{"compound": "dissociation of adsorbed N2O into adsorbed N2 and O on PF3-precovered Rh(111) (3.0 PF3 per nm²)", "system": "supercell area of 1.01 nm²", "method": "harmonic transition-state theory on r2SCAN+rVV10//rev-vdW-DF2", "remark": "the same calculation in rev-vdW-DF2 missed its lab check on clean surfaces' barriers; the slab's lower magnetic state isn't used", "log10 of the forward rate constant in s⁻¹ (200 °C)": 12.5, "log10 of the forward rate constant in s⁻¹ (300 °C)": 12.4, "log10 of the forward rate constant in s⁻¹ (400 °C)": 12.3, "log10 of the backward rate constant in s⁻¹ (300 °C, per site at unit coverages)": -12.1, "log10 of the reaction probability per collision from the gas (300 °C, if the layer doesn't block it)": 0.0}
{"compound": "reaction Ir(cod)(Cp)* → Ir(Cp)* + cod* on Ir(211)", "system": "cod: 1,5-cyclooctadiene", "method": "harmonic transition-state theory on RPBE//rev-vdW-DF2", "remark": "an adsorbate's ring lies on the surface, and has nearly left its metal; the barrier may be far too high, as the path may not begin at the reactant's lowest pose; only an estimate, as no saddle converged", "log10 of the forward rate constant in s⁻¹ (200 °C)": -35.7, "log10 of the forward rate constant in s⁻¹ (300 °C)": -26.7, "log10 of the forward rate constant in s⁻¹ (400 °C)": -20.4}
{"compound": "PCH3* → CH3* + P* step on a θ-CuAl2(101) slab with mixed Al/Cu termination", "method": "harmonic transition-state theory on rev-vdW-DF2", "remark": "this method missed its lab check on barriers", "log10 of the forward rate constant in s⁻¹ (200 °C)": 1.4, "log10 of the forward rate constant in s⁻¹ (300 °C)": 3.3, "log10 of the forward rate constant in s⁻¹ (400 °C)": 4.7, "log10 of the backward rate constant in s⁻¹ (300 °C, per site at unit coverages)": 1.4}
{"compound": "reaction Ru(Me-amd)2(CO)2* → Ru(Me-amd)2(CO)* + CO* on Ru(0001) precovered with 1.9 Me-amd per nm²", "system": "1.59 nm² cell, Me-amd: N,N'-dimethylacetamidinate", "method": "harmonic transition-state theory on rev-vdW-DF2", "remark": "this method missed its lab check on clean surfaces' barriers; no saddle, as the path falls straight to the products; may be too fast, as any rise to the separated fragments isn't counted", "log10 of the forward rate constant in s⁻¹ (200 °C)": 12.3, "log10 of the forward rate constant in s⁻¹ (300 °C)": 12.4, "log10 of the forward rate constant in s⁻¹ (400 °C)": 12.5, "log10 of the reaction probability per collision from the gas (300 °C, if the layer doesn't block it)": 0.0}
{"compound": "reaction Pt(CH3)2(Cp)* → Pt(CH3)(Cp)* + CH3* on Pt(111)", "method": "harmonic transition-state theory on r2SCAN+rVV10//rev-vdW-DF2", "remark": "the same calculation in rev-vdW-DF2 missed its lab check on barriers; an adsorbate's ring lies on the surface, and has nearly left its metal", "log10 of the forward rate constant in s⁻¹ (200 °C)": 6.7, "log10 of the forward rate constant in s⁻¹ (300 °C)": 7.7, "log10 of the forward rate constant in s⁻¹ (400 °C)": 8.4, "log10 of the backward rate constant in s⁻¹ (300 °C, per site at unit coverages)": 3.7}
{"compound": "the reaction Ru(tmm)(CO)3* → Ru(CH2C(CH)CH2)(CO)3* + H* on Al-terminated RuAl(100) precovered with 16.1 H per nm²", "system": "1.61 nm² cell, tmm: trimethylenemethane", "method": "harmonic transition-state theory on r2SCAN+rVV10//rev-vdW-DF2", "remark": "the same calculation in rev-vdW-DF2 missed its lab check on clean surfaces' barriers; may be too fast, as any rise to the separated fragments isn't counted", "log10 of the forward rate constant in s⁻¹ (200 °C)": -3.6, "log10 of the forward rate constant in s⁻¹ (300 °C)": -0.6, "log10 of the forward rate constant in s⁻¹ (400 °C)": 1.5}
{"compound": "dissociation of adsorbed MoO2I2 into adsorbed MoO2I and I on CH3-precovered Mo(321) (7.2 CH3 per nm²)", "system": "supercell area of 1.11 nm²", "method": "harmonic transition-state theory on rev-vdW-DF2", "remark": "this method missed its lab check on clean surfaces' barriers; the layer rearranges into a higher form than its reference, and a lower one may exist; the search may have missed a lower arrangement of the layer; no saddle, and the path may rise further; may be too fast, as any rise to the separated fragments isn't counted", "log10 of the forward rate constant in s⁻¹ (200 °C)": 5.1, "log10 of the forward rate constant in s⁻¹ (300 °C)": 6.3, "log10 of the forward rate constant in s⁻¹ (400 °C)": 7.2, "log10 of the reaction probability per collision from the gas (300 °C, if the layer doesn't block it)": 0.0}